{"compound": "VMoO5", "space_group": "P4/n", "method": "PBEsol", "formation energy [eV/atom]": -2.18}
{"compound": "MgMnPd6", "space_group": "I4mm, No. 107", "system": "(100) face, slab thickness = 3.9 Å", "method": "HSE06", "remark": "doubtful: it includes the strain energy of another functional's geometry", "surface energy [J/m2]": 1.46}
{"compound": "Sr5Si4", "space_group": "C2/m, No. 12", "system": "(010) face, slab thickness = 9.6 Å", "method": "r²SCAN+D3(BJ)-ATM", "work function [eV]": 3.13}
{"compound": "ScZrRuAg", "space_group": "P4mm, No. 99", "system": "(110) face, slab thickness = 9.0 Å", "method": "r²SCAN+D3(BJ)", "density of states within about 0.2 eV of the Fermi level [states/eV per atom]": 0.656}
{"compound": "Ti2NbGe2", "space_group": "P4/mbm, No. 127", "method": "PBEsol", "bulk modulus [GPa]": 159}
{"compound": "Ca2SnBiO6", "space_group": "R3, No. 146", "system": "neutral Ca self-interstitial (Ca_i), relative to the pure elements, supercell of 30 atoms", "method": "HSE06", "remark": "doubtful: it includes the strain energy of another functional's geometry", "formation energy [eV]": -3.24}
{"compound": "ordered Rb0.2Na0.8I", "space_group": "C2/m, No. 12", "system": "(100) face, slab thickness = 13.4 Å", "method": "N12", "theoretical band gap [eV]": 3.20}
{"compound": "Ti4Nb4Mo4Co3Cu", "space_group": "P-43m, No. 215", "method": "HSE06", "theoretical band gap [eV]": 0.00}
{"compound": "Ba2SrReO6", "space_group": "C2/m, No. 12", "system": "neutral O self-interstitial (O_i), 30-atom simulation cell", "method": "r2SCAN", "density of states within about 0.4 eV of the Fermi level [states/eV per atom]": 0.319}
{"compound": "Ba2SrS3", "space_group": "P-3m1, No. 164", "system": "(10-10) face, slab thickness = 11.4 Å", "method": "HSEsol", "theoretical smallest direct gap [eV]": 2.260}
{"compound": "NbMnPt14", "space_group": "P4/mmm, No. 123", "system": "Al substituting for Pt (Al_Pt) (site 1 of 5), substituted fraction x = 1/28", "method": "optPBE-vdW", "density of states within about 0.4 eV of the Fermi level [states/eV per atom]": 0.921, "spin polarisation near the Fermi level [%]": 6.68, "largest spin moment on one atom [μB]": 3.728}
{"compound": "Pt4Cu", "space_group": "I4/m, No. 87", "system": "(110) face, slab thickness = 12.9 Å", "method": "LDA", "remark": "doubtful: it includes the strain energy of another functional's geometry", "surface energy [J/m2]": 2.99}
{"compound": "Rb3Tl3Cl2Br4", "space_group": "Cm, No. 8", "method": "PBEsol", "shear modulus (Hill average) [GPa]": 7.40, "Young's modulus (Hill average) [GPa]": 19.51, "highest zone-centre vibration of the computed cell [cm⁻¹]": 141.0, "energy of mixing from Tl3ClBr2 and Rb3ClBr2 in the P-3m1 structure [meV/atom]": -2.253, "Poisson's ratio (Hill average)": 0.319, "longitudinal speed of sound in a polycrystal [km/s]": 2.395}
{"compound": "V2ZnN", "space_group": "R-3m, No. 166", "method": "PBEsol+DMFT", "theoretical band gap [eV]": 0.00}
{"compound": "V2MoAu", "space_group": "P4/mmm", "system": "(110) surface, 4.4 Å film", "method": "vdW-DF3-opt1", "work function [eV]": 4.76}
{"compound": "TaNb2VN4", "space_group": "P-6m2", "system": "neutral Nb-on-V antisite, 32-atom cell", "method": "HSE06", "density of states within about 0.4 eV of the Fermi level [states/eV per atom]": 0.054}
{"compound": "BaCa2P2", "space_group": "P-3m1", "system": "(10-11) surface, 3.6 Å film", "method": "HSE06", "theoretical band gap [eV]": 1.85}
{"compound": "Ca5Bi3O12", "space_group": "P-62m, No. 189", "system": "neutral O monovacancy (V_O) (3-fold site), 40-atom simulation cell", "method": "r2SCAN", "mean outward shift of the defect site's first shell of neighbours [Å]": -0.078, "largest shift of a host atom [Å]": 0.218}
{"compound": "In6P4AsSb", "space_group": "P3m1, No. 156", "system": "neutral In monovacancy (V_In) (site 1 of 6), 36-atom simulation cell", "method": "rev-vdW-DF2", "remark": "doubtful: the moment doesn't fit the electron count, so bands are partly filled on this k-mesh", "net spin moment of the cell [μB]": 1.667, "largest spin moment on one atom [μB]": 0.184}
{"compound": "Ni4Cu2Ag2InSn3", "space_group": "Imm2, No. 44", "method": "PBEsol", "density of states within about 0.4 eV of the Fermi level [states/eV per atom]": 0.495, "energy of mixing from Ni2CuAgIn2 and Ni2CuAgSn2 in the Amm2 structure [meV/atom]": -10.37}
{"compound": "Ti3TaC2N2", "space_group": "R-3m, No. 166", "system": "(11-20) face, slab thickness = 4.6 Å", "method": "r²SCAN+SOC", "work function [eV]": 3.70}
{"compound": "SrNiCuSi", "space_group": "P-6m2, No. 187", "system": "neutral Cu self-interstitial (Cu_i), 32-atom simulation cell", "method": "HSE06", "density of states within about 0.4 eV of the Fermi level [states/eV per atom]": 0.373}
{"compound": "Ga2MnWO8", "space_group": "Cmmm, No. 65", "method": "r2SCAN", "formation energy [eV/atom]": -2.10}
{"compound": "Au4In3Sn3", "space_group": "P3m1, No. 156", "method": "r2SCAN", "lattice constant a [Å]": 4.530, "lattice constant c [Å]": 13.30}
{"compound": "Rh8Cu", "space_group": "I4/mmm, No. 139", "system": "(110) face, slab thickness = 16.9 Å", "method": "PBEsol", "work function [eV]": 5.26}
{"compound": "PtAg2Cu3", "space_group": "Pmmm", "method": "SevenNet-0 (machine-learned potential)", "remark": "without LO-TO splitting", "highest zone-center phonon [cm-1]": 188}
{"compound": "CoAg2Al2", "space_group": "I4mm, No. 107", "method": "PET-OMat-S (machine-learned potential)", "remark": "without LO-TO splitting", "highest zone-center phonon [cm-1]": 305}
{"compound": "ordered Al0.625In0.125Ga0.25P0.25As0.75", "space_group": "Cm, No. 8", "method": "PET-MAD-S 1.6+D3(BJ) (machine-learned potential)", "bulk modulus [GPa]": 71}
{"compound": "Zr7P4", "space_group": "P-1, No. 2", "method": "SOGGA", "density of states within about 0.4 eV of the Fermi level [states/eV per atom]": 0.693}
{"compound": "Zr2Ni2Au", "space_group": "P4/mbm", "method": "HSE12s", "theoretical band gap [eV]": 0.00}
{"compound": "Sr2PtAuAl12", "space_group": "I4/mmm, No. 139", "method": "r²SCAN+SOC", "remark": "doubtful: it includes the strain energy of another functional's geometry", "formation energy [eV/atom]": -0.46}
{"compound": "LaCuIn2", "space_group": "Cmcm", "method": "LDA", "remark": "doubtful: it includes the strain energy of another functional's geometry", "formation energy [eV/atom]": -0.39}